Computed values

Crystal, Space group, Case, Functional, Remark, Result
Ag5Zn2, P-1, -, GGA-PBEsol, -, V/N 15.9 A^3/atom
Y₂Ni₂Ga₃, "C2/m, No. 12", +3% shear strain between [010] and [001], PET-OMat-S (machine-learned potential), -, strain-induced change in total energy 3.505 meV atom⁻¹; shear stress 2.091 GPa
Rh₃Ni₃Cu, "Cm, No. 8", on the lattice of Co3Ni3Cu, HSE06, -, electronic DOS in a window of about ±0.2 eV centered on the Fermi energy 0.805 states/eV per atom
V₂In₃O₉, "P2₁, No. 4", -, PBE+U, -, max. atomic spin moment m_s 1.030 μ_B
TiSSe, "C2, No. 5", C2 order, HSE06, doubtful: it includes the strain energy of another functional's geometry, configurational energy (I212121 ordering taken as zero) 0.388 meV atom⁻¹
Pd₂Ge, "P6₃/mmc, No. 194", -, r2SCAN-L, -, V/N 15.3 A^3/atom